crystal & symmetry & case & functional & remark & result \\
\hline
amorphous mixed oxide of indium, gallium and zinc in the atomic proportions 4:2:3 & - & O atom (neighbours In at 2.12 Å (which has 6 O), In at 2.14 Å (6 O), In at 2.18 Å (6 O); 2.84 Å from the defect) at an O vacancy (charge +1; the missing O was bonded to 2 In and 1 Ga; nearest metals Ga at 1.7 Å, In at 2.0 Å, In at 2.1 Å, In at 3.1 Å and Ga at 3.2 Å) & HSE06 on r2SCAN geometries & not checked against measurements; a learned potential made the glass; this form is never the stable one in HSE06 & A$_{iso}$(¹⁷O) -46.8 MHz; smallest-magnitude principal component of the oxygen-17 hyperfine interaction -37.5 MHz; intermediate-magnitude principal value of the ¹⁷O hyperfine tensor -38.2 MHz; ¹⁷O hyperfine principal value (largest in magnitude) -64.9 MHz \\
the reaction CHNH2* → CHNH* + H* on Al-terminated RuAl(100) & - & - & harmonic transition-state theory on rev-vdW-DF2 & this method missed its lab check on barriers & log10 of the forward rate constant in s⁻¹ at 200 °C 6.0; log10 of the forward rate constant in s⁻¹ at 300 °C 7.3; log10 of the forward rate constant in s⁻¹ at 400 °C 8.2; log₁₀(k_−1/s⁻¹), reverse step, per site with θ = 1 for each reacting adsorbate, T = 300 °C 1.2 \\
β-Si$_{3}$N$_{4}$(10$\bar{1}$0) substrate with reactive-site densities of 4.5 NH$_{2}$/nm² and 4.5 NH/nm² & - & reaction NH2* + HCOOH → O2CH* + NH3 (surface group's replacement), lateral cell area of 1.32 nm² & r2SCAN+rVV10 & - & interatomic distance of the newly created Si-O bond in the reaction product 1.69 angstrom \\
a-InGaZnO$_{4}$ (low density, 5.53 g/cc) & - & O atom (bonded to 2 In, 1 Ga and 1 Zn at 1.91 to 2.42 Å), undefected host, quenched structure no. 7 & HSE06 on r2SCAN geometries & such values missed their lab check; a learned potential made the glass; the sign means little, as η is near 1 & ¹⁷O quadrupolar coupling constant C_Q -2.79 MHz \\
bixbyite In$_{2}$O$_{3}$ & - & substitutional F impurity at the O site adjacent to a substitutional C impurity at the O site, charge +1, atom: F with 4 In at 2.17 to 2.57 Å and 3 O at 2.73 to 2.80 Å, part of the defect & r2SCAN ΔSCF & such values missed their lab check, which had only other elements & F 1s core-level shift with respect to F_O in the +1 charge state -0.59 eV; initial-state term of ΔE$_{B}$(F 1s) (reference: F on the O site, defect charge +1) -0.54 eV; F 1s XPS shift due to final-state effects (referenced to fluorine substituting for oxygen in the +1 charge state) -0.05 eV \\
a-SiO$_{2}$ (4.1 OH/nm²) & - & HfCl4 adsorbed on a full inhibitor layer of HCOOH (bound by HCOOH + OH* → CHO2* + H2O; 4.1 per nm²), slab cell with a surface area of 1.45 nm² & rev-vdW-DF2//r2SCAN+rVV10 & not checked against measurements; one patch of a glass that a learned potential made; the slab has a lower form & non-dissociative adsorption energy (negative if bound) -1.01 eV \\
H-terminated Si(110) (apart from the reaction site) & - & band of the Si-Cl stretch of Cl bonded to Si (mixed with the motion of the slab's own bonds; one mode per cell) at the reacting site after the step SiH3Cl(g) → SiH3* + Cl* (at two bonded surface atoms (bare Si and bare Si)), A$_{cell}$ = 1.3 nm² & rev-vdW-DF2 & not checked against measurements; the product may have lower forms & IR intensity per cell with the field normal to the surface 4.7 km/mol \\
Li$_{2}$AuSb & F$\bar{4}$3m, #216 & r²SCAN geometry & r2SCAN with spin–orbit coupling & the lattice has imaginary phonons at 295 K in one or more functionals & ρ₀λ product (constant mean free path approximation) 127 ×10⁻¹⁶ Ω m² \\
amorphous In-Ga oxide (In:Ga = 3:1) & - & O atom (bonded to 3 In; 3.48 Å from the defect) at an O vacancy (charge 0; the missing O was bonded to 3 In and 1 Ga; nearest metals Ga at 1.5 Å, In at 1.8 Å, In at 2.4 Å, In at 3.3 Å and Ga at 3.3 Å) & LAK on r2SCAN geometries & such values missed their lab check; a learned potential made the glass & ¹⁷O quadrupolar coupling constant C_Q 5.80 MHz \\
Ir(211) with adsorbed cyclo-C(CHCH)CCHCHCH & - & - & rev-vdW-DF2 & - & Bader charge on the adsorbate (net) -0.60 e; ΔWF on adsorption, 1.09 nm² per adsorbate -0.82 eV; largest harmonic frequency of the adsorbed species 3090 1/cm \\
the reaction CuI* + H* → Cu* + HI* on Al-terminated θ-CuAl2(001) & - & - & harmonic transition-state theory on r2SCAN+rVV10//rev-vdW-DF2 & the same calculation in rev-vdW-DF2 missed its lab check on barriers; a lower path, on which other bonds change too, may exist; only an estimate, as no saddle converged & log10 of the forward rate constant in site⁻¹ s⁻¹ at 200 °C and unit coverages -8.0; log10 of the forward rate constant in site⁻¹ s⁻¹ at 300 °C and unit coverages -4.4; log10 of the forward rate constant in site⁻¹ s⁻¹ at 400 °C and unit coverages -1.8 \\
bare W(110) & - & reaction SiH2(NEt2)2 → SiH2(NEt2)* + NEt2* (SiH2(NEt2)2 = bis(diethylamino)silane), 1.13 nm² cell, gas at 10 Pa & transition-state theory on optB88-vdW//r2SCAN+rVV10 & r2SCAN+rVV10 missed its lab check on sticking probabilities; crowded by its periodic images; with estimated vibrations & log10 k$_{fwd}$ (k$_{fwd}$ in s⁻¹, adsorbed reactant) at 250 °C 10.7 \\
non-crystalline Mo$_{65}$P$_{35}$ & - & simulated melt quench, clamped nuclei & r2SCAN + Kubo-Greenwood on PBEsol geometries & this method missed its lab check on glasses; a learned potential made the glass & resistivity at 0 K 153 μΩ-cm \\
2H-WSe$_{2}$ & - & Cr interstitial defect & HSE & a lower state may be missing; less sure for a partly filled d or f shell; a charge may not be stable; this method missed its lab check & transition level ε(2+/+) measured from the VBM 0.08 eV; transition level ε(2+/+) measured down from the CBM 1.44 eV \\
a-HfO$_{2}$ (6.7 OH/nm²) & - & reaction O-H* + HfCp2Me2 → O-Hf(C5H5)2Me* + CH4 (HfCp2Me2 = bis(cyclopentadienyl)dimethylhafnium) at a full inhibitor layer of trimethoxy(propyl)silane (bound by Si(nPr)(OMe)3 + H* → SiC5H13O2* + CH4O; 2.5 per nm²), less one molecule per cell,, supercell area 1.19 nm², p$_{gas}$ = 10 Pa & transition-state theory on ωB97M-V//r2SCAN+rVV10 & not checked against measurements; one patch of a glass that a learned potential made; with estimated vibrations & Arrhenius activation energy at 250 °C, relative to the adsorbed state 1.45 eV; log10 k$_{fwd}$ (k$_{fwd}$ in s⁻¹, adsorbed reactant) at 250 °C -2.4; log k$_{b}$ (base 10, backward reaction, s⁻¹) at 250 °C -9.5; log10 of the reactive sticking probability at 250 °C -9.8 \\
Cu2O & Pn-3m & interstitial Na, in the lowest form on its migration path & HSE & not checked against measurements & minimum principal component of the elastic dipole tensor, charge state +1, Fermi level at the valence band maximum (positive for expansion) 0.7 eV; intermediate principal value of the elastic dipole tensor (positive = expansive) for charge state +1, Fermi level at the VBM 1.6 eV; largest principal value of the elastic dipole tensor in charge state +1 with the Fermi level at the VBM (positive for lattice expansion) 4.9 eV \\